Calculated properties

PET-OMat-S (machine-learned potential) gives Pd2GeSi (space group Pmc21) (remark: without LO-TO splitting) a highest Γ-point phonon frequency of 326 cm⁻¹.
PET-OMAD-S (machine-learned potential) gives HgZnSeTe (space group R3m) a cell volume per atom of 28.3 Å3/atom.
MACE-MPA-0 (machine-learned potential) gives FeAg (space group P4/mmm) a cell volume per atom of 15.1 Å3/atom.
PBE gives a neutral silicon interstitial (Si(i)) in HfZr2TiSi4 (space group Pm, No. 6) (32-atom host supercell, chemical potentials taken from the elemental phases) a formation energy of 3.79 eV.